First-principles data

MgCu6Al (space group #187), substitutional mercury on the aluminum site, 1 in 6 / r2SCAN meta-GGA / unit cell dimension a 5.228 Å / c lattice constant 4.258 Å / average bond length at the dopant site (12 nearest neighbors) 2.689 Å / relative change in volume per atom 1.255 %
1T-PtS2 (space group P-3m1), Si substituting for S, 1 in 18 / HSE06+D3(BJ) / computed highest occupied to lowest unoccupied eigenvalue gap 0.107 eV / computed widest gap in the density of states around E_F 0.255 eV; vs experiment: undoped PtS2 (P-3m1): band gap = 0.95 eV